First-principles data

We ran r²SCAN+rVV10 on Ba2NbO2F3 (I-4m2) and found that its E_f is -3.4 eV atom⁻¹.
When Mg2ZnTeO6 (P1) is calculated with PBE0, the calculated minimum direct band gap is 5.33 eV.
We ran r²SCAN+rVV10 on Ba2AgF7 (C2/m) and found that its density is 5.33 g/cm3 and its E_coh is 4.37 eV atom⁻¹.
When LiFe3PdP12 (R-3) is calculated with r2SCAN, the net spin moment is 0.0 Bohr magnetons per atom.
We ran G₀W₀@r²SCAN on β-gallium oxyhydroxide and found that its G0W0-corrected r2SCAN minimum direct band gap is 6.02 eV and its smallest vertical gap minus band gap by single-shot GW on r2SCAN orbitals is 0.00 eV. Experiment gives GaO(OH) (α, orthorhombic, Pnma) an optical gap of 5.27 eV (direct allowed, sol-gel film on quartz annealed at 300 C, UV-VIS absorption).
When YSeCl (Pmmn) (gap: HSE06, wavelength: 589, thickness: 500) is calculated with r²SCAN+D4 with independent particles and HSE06's gap, at long wavelengths, the static refractive index in the independent-particle approximation is 2.15 and the zero-frequency birefringence at the independent-particle level is 0.240.
We ran r2SCAN on Na13Mg4(CO3)8Cl5 (F23) and found that its density is 2.53 g/cm3, its formation energy with respect to competing phases is 11 meV/atom and its E_coh is 4.94 eV atom⁻¹.
When Lu3GaZr2F20 (C2) is calculated with HSE06, the calculated minimum direct band gap is 8.25 eV.
We ran anisotropic Eliashberg theory in PBEsol on Pd2AgCd (I4/mmm) and found that its superconducting transition temperature from anisotropic Eliashberg theory is 0.0 K.
When zirconium nitride iodide (ZrNI) (P2_1/c) is calculated with r²SCAN+rVV10, the density is 5.27 g/cm3, the formation energy with respect to competing phases is -131 meV/atom and the E_coh is 5.74 eV atom⁻¹. In experiments on ZrNI (FeOCl type, Pmmn), the density is 5.31 g/cm³ (X-ray density, X-ray powder diffraction).
When KLiGa2Sb2 (P3m1) is calculated with r²SCAN+rVV10, averaged at 300 K, the average effective mass of holes is 0.31 mₑ.
We ran r2SCAN on Tl4Nb2O7 (P-3m1) and found that its me* is 0.48 mₑ.
When In6Te2Se7 (Cm) is calculated with r²SCAN+rVV10, the me* is 0.13 mₑ.
We ran r²SCAN+rVV10 on barium tritelluride (BaTe3) (Cmcm) and found that its net spin moment is 0.0 Bohr magnetons per atom.
When CsZnGaSe3 (Amm2) is calculated with r2SCAN, the mean atomic volume is 29 Å^3/atom.
When AcBO3 (R3m) is calculated with r2SCAN (remark: without LO-TO splitting), the maximum zone-center phonon frequency (no LO-TO splitting) is 1266 cm⁻¹.
We ran r²SCAN+rVV10 on CsPt2Se3 (R-3m) and found that its mean atomic volume is 28 Å^3/atom.
When magnesium thiogallate (MgGa2S4) (I-42m) is calculated with r²SCAN+rVV10, the E_f is -1.1 eV atom⁻¹.
We ran r2SCAN on Ra2BaF6 (P-3m1) (remark: without LO-TO splitting) and found that its maximum zone-center phonon frequency (no LO-TO splitting) is 295 cm⁻¹.
When Nb3TeBr7 (P3m1) is calculated with r²SCAN+rVV10 with independent particles and G0W0's gap, the IPA optical dielectric constant is 7.16 and the polarization-dependent absorption edge shift is 0.04 eV.
We ran HSE06 on SrZnCl4 (I41/a) and found that its calculated Eg is 6.1 eV.
When YScCl3 (C2/m) (gap: HSE06, wavelength: 1550, thickness: 500) is calculated with an independent-particle absorption spectrum (r²SCAN+rVV10, shifted to HSE06's gap) (remark: on HSE06's gap), the absorption coefficient at 1550 nm is 0.00 per μm, the theoretical maximum solar cell efficiency for a film 500 nm thick is 32.0 %, the real part of the complex refractive index at 1550 nm is 2.93 and the birefringence at a wavelength of 1550 nm is 0.225.
When InGa3SeS3 (R3m) is calculated with r²SCAN+rVV10, the calculated Kane energy at the minimum direct band gap is 2.11 eV.
When alpha-BaCu2S2 is calculated with r²SCAN+rVV10, the calculated Eg is 1.3 eV. Experimentally, it has a band gap of 2.3 eV (α).
We ran r2SCAN on SrPaN2 (R-3m) and found that its density is 8.60 g/cm3, its E_coh is 5.98 eV atom⁻¹ and its DOS(EF) is 0.456 per eV per atom.
When NaCaYF6 (P3) is calculated with r2SCAN, the E_f is -4.1 eV atom⁻¹.
We ran PBEsol, Reuss's bound at 300 K on Mg2Rh5SiB2 (P4/mbm) and found that its bulk modulus in the Reuss approximation at room temperature calculated with the PBEsol functional is 210.1 GPa.
When Li3YF6 (R3) is calculated with a switching path (energies and Berry phases in r²SCAN), the intrinsic ferroelectric switching field Esw is 37.8 MV/cm.
When VO(OH)2 (C2/c) is calculated with r²SCAN+D4, the largest atomic magnetic moment is 0.71 μB, the saturation magnetic polarisation Js is 0.00 T and the energy by which FM order is favored over the best competing order is -2.1 meV per magnetic atom.
When NaCu2As2 (I4/mmm) is calculated with r²SCAN+rVV10, the mean atomic volume is 17 Å^3/atom.
We ran PBEsol on NaBa4TlN2 (Cm) and found that its net spin moment is 0.0 Bohr magnetons per atom.
We ran r²SCAN+rVV10 on caesium niobate (CsNbO3) (Amm2) and found that its net spin moment is 0.0 Bohr magnetons per atom.